Relaxed structures from a DFT study of these cases:
- H2 adsorbed on amorphous WO3 with 4.1 OH per nm² (a model of tungsten's native oxide), carrying the product of Mo(PhEt)2 → Mo(PhEt)* + PhEt
- the reaction Mo(PhEt)* + H2 → MoH(PhEt·H)* on amorphous WO3 with 4.1 OH per nm² (a model of tungsten's native oxide), carrying the product of Mo(PhEt)2 → Mo(PhEt)* + PhEt
- the reaction Mo(PhEt)* + H2 → MoH(PhEt)* + H* (with that H on an atom that held the fragment) on amorphous WO3 with 4.1 OH per nm² (a model of tungsten's native oxide), carrying the product of Mo(PhEt)2 → Mo(PhEt)* + PhEt
- the reaction Mo(PhEt)* + H2 → Mo(H2)* + PhEt on amorphous WO3 with 4.1 OH per nm² (a model of tungsten's native oxide), carrying the product of Mo(PhEt)2 → Mo(PhEt)* + PhEt

They can include metastable forms and reference structures, such as a clean host or a free molecule. Learned potentials proposed many of the starting structures, and made any amorphous part.

A slab (C8H18MoO75W24, net moment 2 μB), relaxed in r2SCAN+rVV10 with the first 41 atoms held:
126
Lattice="13 0 0 -6.5 11.2583 0 0 0 30" pbc="T T F"
O 9.265 6.312 6
O 4.03 7.802 6.834
O 5.083 1.396 6.901
O 6.802 7.093 6.995
W 8.525 6.497 7.505
O 9.619 2.319 7.848
W 5.19 7.299 7.954
O -4.59 11.031 8.09
O 8.461 4.839 8.161
O -3.351 7.589 8.39
W 5.209 1.922 8.495
O -0.436 8.037 8.541
O 4.078 3.421 8.591
O 6.772 2.964 8.651
O 0 2.267 8.779
O 4.562 5.848 8.786
O 1.914 5.646 9.039
W 8.707 3.062 9.056
O 5.324 8.605 9.173
O 6.236 0.538 9.312
O -2.498 9.727 9.434
O 3.776 1.086 9.534
O 7.17 6.813 9.628
W -1.751 8.041 9.59
W 3.143 4.679 9.686
W -3.952 10.958 9.659
O -5.116 9.355 10.006
O -2.032 6.262 10.066
O 8.383 1.628 10.191
O 9.856 3.882 10.182
O 2.038 3.284 10.321
W 0.402 2.379 10.408
O 1.269 0.734 10.642
W 6.707 8.163 10.662
O -0.513 4.042 10.75
W 7.045 0.512 11.014
O 11.819 1.503 11.228
O 2.555 7.682 11.188
O 1.342 10.29 11.179
O 3.686 5.254 11.291
O -0.996 8.367 11.286
W -1.939 4.982 11.426
O 5.717 9.835 11.383
O 5.37 0.133 11.729
O 5.265 7.301 11.657
O -3.521 10.384 11.752
O 9.324 5.631 12.106
O 7.772 7.789 12.183
W 5.137 11.251 12.257
O -0.981 6.105 12.442
W 3.579 7.031 12.355
O 7.17 1.661 12.518
O 3.272 1.703 12.58
O 3.479 10.967 12.733
O 10.687 3.649 12.782
W 3.871 0.145 12.905
O 0.604 2.879 12.975
W -0.727 8.143 13.183
W 8.732 6.746 13.416
O 0.957 8.683 13.364
O 2.409 5.973 13.507
O -2.7 7.559 13.528
O 3.546 8.42 13.597
O 12.598 0.004 13.738
O -1.469 9.647 13.66
O 7.239 5.732 14.029
O 4.682 5.823 14.149
O 8.54 2.819 14.247
O 5.257 0.851 14.258
O 7.904 0.007 14.448
W 6.788 1.767 14.361
O -3.823 10.944 14.421
O 6.042 3.369 14.546
W 10.175 3.454 14.512
W 2.459 9.783 14.493
O 10.883 1.74 14.733
W 0.68 3.277 14.653
O -0.545 7.11 14.842
O 2.583 3.495 14.866
O 8.174 8.17 14.863
O -0.939 4.075 14.95
O 9.636 5.284 14.968
H -1.34 6.565 14.971
W 3.091 5.302 15.141
H 0.497 5.883 15.32
W 6.096 5.331 15.434
O 3.938 10.486 15.367
O 1.103 5.119 15.532
O 0.41 1.773 15.6
W -4.655 9.81 15.559
W 11.84 0.467 15.788
O 1.814 8.967 15.872
O 4.465 4.658 16.249
H 2.343 7.556 16.201
O 6.727 10.377 16.174
O 7.152 1.746 16.274
O 2.911 6.731 16.278
O 6.267 6.746 16.369
H 7.761 1.079 16.613
O 9.945 3.324 16.559
H 7.399 3.382 16.551
O 7.386 4.38 16.589
O -3.653 9.701 16.936
H 10.442 2.661 17.068
Mo 9.319 5.208 17.141
H -0.302 6.761 17.22
O 11.355 0.991 17.348
H -2.454 7.928 17.339
C -2.84 7.088 17.9
H 9.075 0.043 17.972
H -0.015 5.227 18.039
H 1.943 10.906 17.978
H 8.149 7.919 18.077
C -0.464 6.216 18.152
C -1.935 6.087 18.396
C 8.801 7.106 18.36
C 8.281 5.997 19.024
C -2.486 4.978 19.052
H 1.28 7.082 19.091
H 7.217 5.944 19.215
H -1.839 4.139 19.288
C 9.105 4.86 19.3
C 0.214 6.976 19.296
H -0.214 7.973 19.406
H 8.7 3.982 19.78
H 0.095 6.448 20.245

A slab (C8H18MoO75W24, net moment 2 μB), relaxed in r2SCAN+rVV10 with the first 41 atoms held:
126
Lattice="13 0 0 -6.5 11.2583 0 0 0 30" pbc="T T F"
O 9.265 6.312 6
O 4.03 7.802 6.834
O 5.083 1.396 6.901
O 6.802 7.093 6.995
W 8.525 6.497 7.505
O 9.619 2.319 7.848
W 5.19 7.299 7.954
O -4.59 11.031 8.09
O 8.461 4.839 8.161
O -3.351 7.589 8.39
W 5.209 1.922 8.495
O -0.436 8.037 8.541
O 4.078 3.421 8.591
O 6.772 2.964 8.651
O 0 2.267 8.779
O 4.562 5.848 8.786
O 1.914 5.646 9.039
W 8.707 3.062 9.056
O 5.324 8.605 9.173
O 6.236 0.538 9.312
O -2.498 9.727 9.434
O 3.776 1.086 9.534
O 7.17 6.813 9.628
W -1.751 8.041 9.59
W 3.143 4.679 9.686
W -3.952 10.958 9.659
O -5.116 9.355 10.006
O -2.032 6.262 10.066
O 8.383 1.628 10.191
O 9.856 3.882 10.182
O 2.038 3.284 10.321
W 0.402 2.379 10.408
O 1.269 0.734 10.642
W 6.707 8.163 10.662
O -0.513 4.042 10.75
W 7.045 0.512 11.014
O 11.819 1.503 11.228
O 2.555 7.682 11.188
O 1.342 10.29 11.179
O 3.686 5.254 11.291
O -0.996 8.367 11.286
W -1.939 4.982 11.426
O 5.718 9.836 11.382
O 5.371 0.132 11.73
O 5.265 7.302 11.658
O -3.521 10.384 11.754
O 9.324 5.631 12.106
O 7.774 7.791 12.184
W 5.137 11.251 12.256
O -0.98 6.104 12.442
W 3.579 7.031 12.356
O 7.167 1.667 12.514
O 3.273 1.704 12.577
O 3.48 10.967 12.731
O 10.686 3.649 12.783
W 3.871 0.146 12.904
O 0.603 2.878 12.975
W -0.727 8.144 13.184
W 8.732 6.747 13.416
O 0.957 8.686 13.366
O 2.408 5.971 13.503
O -2.698 7.558 13.529
O 3.544 8.42 13.597
O 12.598 0.006 13.738
O -1.47 9.646 13.661
O 7.24 5.732 14.028
O 4.682 5.821 14.146
O 8.54 2.821 14.246
O 5.257 0.851 14.257
O 7.905 0.012 14.441
W 6.789 1.767 14.358
O -3.823 10.947 14.422
O 6.041 3.368 14.549
W 10.175 3.457 14.513
W 2.458 9.786 14.491
O 10.883 1.743 14.737
W 0.679 3.279 14.652
O -0.544 7.111 14.842
O 2.583 3.497 14.862
O -0.938 4.079 14.947
O 8.174 8.171 14.862
O 9.634 5.285 14.971
H -1.338 6.564 14.972
W 3.09 5.304 15.14
H 0.498 5.884 15.324
W 6.095 5.329 15.432
O 3.939 10.49 15.362
O 1.104 5.12 15.534
O 0.408 1.776 15.601
W -4.654 9.81 15.558
W 11.84 0.468 15.787
O 1.814 8.982 15.877
O 4.462 4.661 16.249
H 2.341 7.562 16.202
O 6.728 10.378 16.173
O 7.155 1.743 16.272
O 2.911 6.739 16.267
O 6.268 6.744 16.368
H 7.777 1.085 16.6
O 9.946 3.327 16.56
H 7.399 3.381 16.551
O 7.384 4.379 16.59
O -3.652 9.7 16.935
H 10.435 2.66 17.07
Mo 9.315 5.207 17.145
H -0.305 6.749 17.224
O 11.358 0.984 17.35
H -2.454 7.927 17.346
C -2.842 7.088 17.905
H -0.019 5.22 18.051
H 8.148 7.922 18.08
C -0.469 6.21 18.158
C -1.94 6.083 18.401
C 8.798 7.107 18.363
H 9.13 0.865 18.595
H 8.435 1.026 18.812
C 8.276 5.998 19.025
C -2.493 4.976 19.058
H 1.275 7.076 19.097
H 7.211 5.948 19.215
H -1.849 4.134 19.295
C 9.097 4.861 19.304
C 0.209 6.976 19.299
H -0.214 7.977 19.397
H 8.691 3.984 19.787
H 0.082 6.458 20.252

A slab (C8H16MoO75W24), relaxed in r2SCAN+rVV10 with the first 41 atoms held:
124
Lattice="13 0 0 -6.5 11.2583 0 0 0 30" pbc="T T F"
O 9.265 6.312 6
O 4.03 7.802 6.834
O 5.083 1.396 6.901
O 6.802 7.093 6.995
W 8.525 6.497 7.505
O 9.619 2.319 7.848
W 5.19 7.299 7.954
O -4.59 11.031 8.09
O 8.461 4.839 8.161
O -3.351 7.589 8.39
W 5.209 1.922 8.495
O -0.436 8.037 8.541
O 4.078 3.421 8.591
O 6.772 2.964 8.651
O 0 2.267 8.779
O 4.562 5.848 8.786
O 1.914 5.646 9.039
W 8.707 3.062 9.056
O 5.324 8.605 9.173
O 6.236 0.538 9.312
O -2.498 9.727 9.434
O 3.776 1.086 9.534
O 7.17 6.813 9.628
W -1.751 8.041 9.59
W 3.143 4.679 9.686
W -3.952 10.958 9.659
O -5.116 9.355 10.006
O -2.032 6.262 10.066
O 8.383 1.628 10.191
O 9.856 3.882 10.182
O 2.038 3.284 10.321
W 0.402 2.379 10.408
O 1.269 0.734 10.642
W 6.707 8.163 10.662
O -0.513 4.042 10.75
W 7.045 0.512 11.014
O 11.819 1.503 11.228
O 2.555 7.682 11.188
O 1.342 10.29 11.179
O 3.686 5.254 11.291
O -0.996 8.367 11.286
W -1.926 4.964 11.42
O 5.744 9.824 11.44
O 5.259 7.283 11.634
O 5.37 0.217 11.75
O -3.493 10.406 11.775
O 9.255 5.669 12.019
O 7.715 7.802 12.188
W 11.618 0.005 12.253
W 3.592 7 12.327
O 7.259 1.676 12.523
O -1.008 6.103 12.459
O 3.197 1.693 12.688
O 3.459 10.965 12.733
O 10.643 3.707 12.84
W 3.874 0.154 12.951
O 0.619 2.995 13.105
W -0.756 8.148 13.183
W 8.715 6.712 13.364
O -2.773 7.666 13.398
O 0.965 8.63 13.393
O 2.517 5.968 13.6
O 3.594 8.387 13.597
O 12.528 0.17 13.748
O -1.415 9.693 13.661
O 7.211 5.663 13.938
O 5.302 0.919 14.234
O 4.772 5.879 14.344
W 6.946 1.613 14.366
O 8.578 2.833 14.376
W 2.463 9.691 14.434
O 1.399 11.236 14.374
O -3.739 10.868 14.508
W 10.143 3.666 14.61
O 6.144 3.33 14.664
O 9.647 5.464 14.677
W 0.682 3.353 14.785
O 8.095 8.146 14.804
O -0.666 7.15 14.855
O -0.973 4.124 15.042
H -1.46 6.601 14.979
O 10.822 1.894 15.082
O 2.584 3.57 15.057
W 3.122 5.379 15.281
O 3.955 10.527 15.345
W 6.192 5.042 15.403
H 0.464 5.962 15.409
O 1.082 5.215 15.628
W -4.673 9.736 15.571
O 0.36 1.836 15.692
W 11.759 0.491 15.832
O 1.857 9.018 15.895
O 6.723 10.422 16.092
O 7.141 1.454 16.311
H 2.323 7.604 16.327
O 4.504 4.778 16.381
O 2.912 6.803 16.416
O 7.114 6.17 16.461
O 9.748 3.871 16.64
H 7.616 0.701 16.674
H 6.994 2.943 16.902
O 6.937 3.927 16.986
O -3.761 9.487 16.993
H 10.082 3.126 17.157
H -1.21 5.505 17.368
O 11.4 0.757 17.48
Mo 8.434 5.155 17.774
H -2.815 7.628 17.936
C -1.214 5.455 18.462
C -3.316 6.862 18.509
H 0.776 6.273 18.634
H -0.901 4.441 18.725
H -0.494 7.491 18.719
H 7.883 8.035 18.746
C -2.621 5.68 18.935
C -0.224 6.478 19.018
C 8.375 7.112 19.028
C 9.681 4.699 19.653
C 7.663 6.129 19.706
H 10.176 3.763 19.89
C 8.267 4.826 19.891
H 6.629 6.292 19.979
H -0.188 6.442 20.108
H 7.725 4.039 20.398

A slab (H8MoO75W24), relaxed in r2SCAN+rVV10 with the first 41 atoms held:
108
Lattice="13 0 0 -6.5 11.2583 0 0 0 30" pbc="T T F"
O 9.265 6.312 6
O 4.03 7.802 6.834
O 5.083 1.396 6.901
O 6.802 7.093 6.995
W 8.525 6.497 7.505
O 9.619 2.319 7.848
W 5.19 7.299 7.954
O -4.59 11.031 8.09
O 8.461 4.839 8.161
O -3.351 7.589 8.39
W 5.209 1.922 8.495
O -0.436 8.037 8.541
O 4.078 3.421 8.591
O 6.772 2.964 8.651
O 0 2.267 8.779
O 4.562 5.848 8.786
O 1.914 5.646 9.039
W 8.707 3.062 9.056
O 5.324 8.605 9.173
O 6.236 0.538 9.312
O -2.498 9.727 9.434
O 3.776 1.086 9.534
O 7.17 6.813 9.628
W -1.751 8.041 9.59
W 3.143 4.679 9.686
W -3.952 10.958 9.659
O -5.116 9.355 10.006
O -2.032 6.262 10.066
O 8.383 1.628 10.191
O 9.856 3.882 10.182
O 2.038 3.284 10.321
W 0.402 2.379 10.408
O 1.269 0.734 10.642
W 6.707 8.163 10.662
O -0.513 4.042 10.75
W 7.045 0.512 11.014
O 11.819 1.503 11.228
O 2.555 7.682 11.188
O 1.342 10.29 11.179
O 3.686 5.254 11.291
O -0.996 8.367 11.286
W -1.94 4.976 11.429
O 5.715 9.827 11.393
O 5.373 0.2 11.749
O 5.272 7.289 11.654
O -3.5 10.399 11.769
O 9.298 5.66 12.055
O 7.784 7.842 12.144
W 3.583 7.011 12.345
W 5.144 11.253 12.259
O 7.261 1.652 12.539
O -0.991 6.099 12.453
O 3.215 1.683 12.667
O 10.627 3.69 12.813
O 3.488 10.978 12.754
W 3.871 0.139 12.951
O 0.621 2.894 12.999
W -0.751 8.133 13.202
W 8.678 6.733 13.362
O 0.953 8.661 13.395
O 2.458 5.97 13.527
O -2.722 7.556 13.558
O 3.576 8.405 13.599
O 12.604 0.043 13.735
O -1.448 9.667 13.653
O 7.197 5.749 13.886
O 5.296 0.909 14.236
O 4.738 5.876 14.254
W 6.923 1.632 14.385
O 8.63 2.732 14.425
O 1.407 11.238 14.428
W 2.482 9.716 14.476
O -3.727 10.878 14.519
O 6.217 3.354 14.633
W 10.23 3.503 14.583
W 0.713 3.304 14.674
O 8.042 8.185 14.744
O 10.939 1.797 14.882
O 2.601 3.535 14.854
O -0.92 4.136 14.901
O 9.506 5.376 14.903
O -0.536 7.146 14.873
H -1.35 6.662 15.073
W 3.123 5.342 15.206
W 6.151 5.099 15.401
H 0.507 5.886 15.427
O 3.987 10.499 15.355
O 0.409 1.812 15.626
O 1.122 5.128 15.609
W -4.64 9.719 15.581
W 11.846 0.444 15.817
O 1.856 9.016 15.911
O 6.784 10.419 16.196
O 7.092 1.53 16.337
O 4.449 4.667 16.303
O 2.926 6.779 16.318
H 2.312 7.56 16.31
O 6.84 6.381 16.472
Mo 8.518 5.155 16.616
H 7.487 0.755 16.746
O 10.066 3.745 16.661
H 7.015 3.037 16.913
O -3.675 9.34 16.933
O 6.936 4.021 17.067
H 10.223 2.982 17.232
O 11.393 0.866 17.405
H 8.225 5.94 18.584
H 8.33 5.204 18.765

A slab (H8MoO75W24), relaxed in r2SCAN+rVV10 with the first 41 atoms held:
108
Lattice="13 0 0 -6.5 11.2583 0 0 0 30" pbc="T T F"
O 9.265 6.312 6
O 4.03 7.802 6.834
O 5.082 1.396 6.901
O 6.802 7.093 6.996
W 8.525 6.497 7.505
O 9.619 2.319 7.848
W 5.19 7.299 7.954
O -4.59 11.031 8.09
O 8.461 4.839 8.161
O -3.351 7.589 8.39
W 5.209 1.922 8.495
O -0.436 8.037 8.541
O 4.078 3.421 8.591
O 6.772 2.964 8.651
O 0 2.267 8.779
O 4.562 5.848 8.786
O 1.914 5.646 9.039
W 8.707 3.062 9.056
O 5.324 8.605 9.173
O 6.236 0.538 9.312
O -2.498 9.728 9.434
O 3.776 1.086 9.534
O 7.17 6.813 9.628
W -1.751 8.041 9.59
W 3.144 4.679 9.686
W -3.952 10.958 9.659
O -5.116 9.355 10.006
O -2.032 6.262 10.066
O 8.383 1.628 10.191
O 9.856 3.882 10.182
O 2.038 3.284 10.321
W 0.402 2.379 10.408
O 1.269 0.734 10.642
W 6.707 8.163 10.662
O -0.513 4.042 10.75
W 7.045 0.512 11.014
O 11.819 1.503 11.228
O 2.555 7.682 11.188
O 1.342 10.29 11.179
O 3.686 5.254 11.291
O -0.996 8.367 11.286
O 5.694 9.839 11.354
W -1.928 4.946 11.469
O 5.277 7.282 11.631
O 5.369 0.223 11.742
O -3.494 10.413 11.77
O 9.248 5.753 11.985
O 7.73 7.921 12.183
W 3.594 7.01 12.338
W 5.143 11.245 12.26
O -0.985 6.122 12.437
O 7.272 1.665 12.518
O 3.2 1.695 12.67
O 3.495 10.948 12.767
O 10.617 3.848 12.862
W 3.872 0.157 12.954
O 0.608 2.997 13.042
W -0.749 8.161 13.184
W 8.702 6.782 13.324
O -2.734 7.683 13.424
O 0.979 8.641 13.394
O 2.526 5.962 13.567
O 3.607 8.385 13.601
O -1.391 9.717 13.653
O 6.147 11.247 13.707
O 7.23 5.749 13.847
O 5.294 0.941 14.229
O 4.804 5.85 14.27
W 6.952 1.591 14.36
O 8.683 2.698 14.377
O 1.374 11.199 14.39
W 2.462 9.668 14.455
O -3.718 10.886 14.519
O 6.272 3.342 14.612
O 11.012 1.799 14.732
W 0.7 3.361 14.726
W 10.146 3.612 14.773
O 9.561 5.559 14.751
O -0.606 7.153 14.843
O 8.068 8.199 14.764
O 2.61 3.549 14.935
O -0.961 4.148 15.032
H -1.374 6.571 14.952
W 3.196 5.329 15.237
W 6.256 5.069 15.366
H 0.544 5.948 15.434
O 3.981 10.511 15.36
O 0.44 1.841 15.621
O 1.149 5.187 15.62
W -4.668 9.758 15.581
W 11.788 0.493 15.738
O 1.886 8.983 15.916
O 6.754 10.476 16.165
O 7.138 1.486 16.315
O 4.57 4.681 16.316
O 7.1 6.265 16.433
O 3.018 6.763 16.362
H 2.387 7.528 16.354
Mo 8.744 4.998 16.53
H 7.582 0.734 16.719
O 10.047 3.389 16.762
H 7.174 2.927 16.855
O 7.168 3.931 16.961
H -3.209 6.758 16.968
O -3.724 9.405 16.954
O 11.343 0.996 17.317
H 10.443 2.671 17.292
H -2.736 6.215 17.263
